DFT results

hybrid DFT (HSE06) predicts that a defect pair of a Mg-for-B substitution and a vacancy on the B sublattice in c-BN (charge -1, spin 1/2, about C1 symmetry, nucleus: N with 3 B at 1.48 to 1.51 Å, 2.8 Å from the atom with the most spin) (remark: the ground state is unsure) has an isotropic part of the nitrogen-14 hyperfine tensor of 22.8 MHz, a nitrogen-14 anisotropic hyperfine parameter (A∥ − a)/2 of 9.97 MHz, a CQ(¹⁴N) of -1.68 MHz, an asymmetry parameter η of 0.15, a Voronoi spin population of the atom of 0.179 electrons and an atomic s spin population ρs (PAW sphere) of 0.010 electrons.

DD-PBE0 on HSE06 geometries gives a defect pair of a F-for-N substitution and a F-for-N substitution in wurtzite GaN (P6_3mc, hexagonal) (charge +1, spin 1/2, about C1 symmetry, nucleus: N with 4 Ga at 1.94 to 1.95 Å, 1.95 Å from the atom with the most spin) (remark: this charge is never the stable one) an isotropic part of the nitrogen-14 hyperfine tensor of 28.2 MHz, a nitrogen-14 anisotropic hyperfine parameter (A∥ − a)/2 of 3.26 MHz and a Voronoi spin population of the atom of 0.072 electrons.

hybrid DFT (HSE06) gives Sc on Al's site next to interstitial H in wurtzite AlN (P63mc) (charge 0, spin 1/2, about Cs symmetry, nucleus: N with 4 Al at 1.88 to 1.91 Å, 2.33 Å from the atom with the most spin) (remark: this charge is never the stable one) an isotropic part of the nitrogen-14 hyperfine tensor of 7.55 MHz, a nitrogen-14 anisotropic hyperfine parameter (A∥ − a)/2 of 3.05 MHz, a CQ(¹⁴N) of 0.07 MHz, a Voronoi spin population of the atom of 0.054 electrons, an atomic s spin population ρs (PAW sphere) of 0.003 electrons and a p-orbital spin population in the atom's PAW sphere of 0.038 electrons.

hybrid DFT (HSE06) gives Ca on Al's site next to N on O's site in alpha-Al2O3 (R-3c) (charge +1, spin 1/2, about C1 symmetry, nucleus: N with 1 O at 1.42 Å, 2 Al at 1.88 to 1.90 Å and 1 Ca at 2.40 Å, part of the defect and with the most spin) (remark: this charge is never the stable one) an isotropic part of the nitrogen-14 hyperfine tensor of 30.1 MHz, a nitrogen-14 anisotropic hyperfine parameter (A∥ − a)/2 of 34.0 MHz, a CQ(¹⁴N) of -6.69 MHz, an asymmetry parameter η of 0.79, a Voronoi spin population of the atom of 0.595 electrons and an atomic s spin population ρs (PAW sphere) of 0.018 electrons.

r2SCAN on HSE06 geometries predicts that a defect pair of a N-for-O substitution and a N-for-O substitution in anatase TiO2 (I4_1/amd, tetragonal) (charge +1, spin 1/2, about Cs symmetry, nucleus: N with 1 N at 1.31 Å and 3 Ti at 2.05 to 2.23 Å, part of the defect and with the most spin) (remark: this charge is never the stable one; in a test radical the isotropic part was over 25% off the all-electron value) has an isotropic part of the nitrogen-14 hyperfine tensor of 20.3 MHz and a nitrogen-14 anisotropic hyperfine parameter (A∥ − a)/2 of 18.2 MHz.

r2SCAN on HSE06 geometries predicts that a Co-for-Si substitution in sinoite (Si2N2O) (charge -2, spin 3/2, about C1 symmetry, nucleus: N with 2 Si at 1.65 Å and 1 Co at 1.96 Å, 1.96 Å from the atom with the most spin, the lower in isotropic coupling's size of 2 such) (remark: in a test radical the isotropic part was over 25% off the all-electron value) has an isotropic part of the nitrogen-14 hyperfine tensor of 5.76 MHz and a nitrogen-14 anisotropic hyperfine parameter (A∥ − a)/2 of 0.89 MHz.

PBEsol on HSE06 geometries gives a defect pair of a N-for-O substitution and a S-for-O substitution in low quartz (SiO2) (charge 0, spin 1/2, about C1 symmetry, nucleus: N with 2 Si at 1.68 to 1.69 Å, part of the defect and with the most spin) an isotropic part of the nitrogen-14 hyperfine tensor of 14.8 MHz, a nitrogen-14 anisotropic hyperfine parameter (A∥ − a)/2 of 29.9 MHz, a CQ(¹⁴N) of 3.98 MHz and a Voronoi spin population of the atom of 0.635 electrons.

r2SCAN on HSE06 geometries predicts that a defect pair of an Al-for-Zr substitution and a N-for-O substitution in baddeleyite (ZrO2) (charge +1, spin 1/2, on the O site with 3 Zr at a mean 2.09 Å, about C1 symmetry, nucleus: N with 1 O at 1.39 Å, 1 Al at 1.93 Å and 1 Zr at 2.24 Å, part of the defect and with the most spin) (remark: this charge is never the stable one; in a test radical the isotropic part was over 25% off the all-electron value) has an isotropic part of the nitrogen-14 hyperfine tensor of 56.9 MHz and a nitrogen-14 anisotropic hyperfine parameter (A∥ − a)/2 of 41.6 MHz.

DD-PBE0 on HSE06 geometries predicts that Al on Zr's site next to N on O's site in HfZrO4 (Pc) (polar orthorhombic phase, Hf and Zr in alternate (001) planes, charge -1, spin 1/2, on the O site with 1 Hf and 2 Zr at a mean 2.11 Å, about C1 symmetry, nucleus: N with 1 Al at 1.97 Å, 1 Hf at 2.22 Å and 1 Zr at 2.25 Å, part of the defect and with the most spin) has an isotropic part of the nitrogen-14 hyperfine tensor of 21.3 MHz, a nitrogen-14 anisotropic hyperfine parameter (A∥ − a)/2 of 37.8 MHz, a CQ(¹⁴N) of 5.70 MHz and a Voronoi spin population of the atom of 0.864 electrons.

hybrid DFT (HSE06) gives interstitial Ir in beta-Si3N4 (charge 0, spin 1/2, about C1 symmetry, nucleus: N with 3 Si at 1.75 Å, 2.76 Å from the atom with the most spin) an isotropic part of the nitrogen-14 hyperfine tensor of 7.04 MHz, a nitrogen-14 anisotropic hyperfine parameter (A∥ − a)/2 of 1.79 MHz, a CQ(¹⁴N) of -1.74 MHz, an asymmetry parameter η of 0.08, a Voronoi spin population of the atom of 0.039 electrons and an atomic s spin population ρs (PAW sphere) of 0.003 electrons.

r2SCAN on HSE06 geometries gives a defect pair of a N-for-O substitution and a Sr-for-La substitution in hexagonal La2O3 (P-3m1, trigonal) (charge +3, spin 1/2, on the O site with 4 La at a mean 2.39 Å, about C1 symmetry, nucleus: N with 2 O at 1.35 Å, 1 Sr at 2.66 Å and 3 La at 2.68 to 3.29 Å, part of the defect and with the most spin) (remark: in a test radical the isotropic part was over 25% off the all-electron value) an isotropic part of the nitrogen-14 hyperfine tensor of 49.4 MHz and a nitrogen-14 anisotropic hyperfine parameter (A∥ − a)/2 of 35.1 MHz.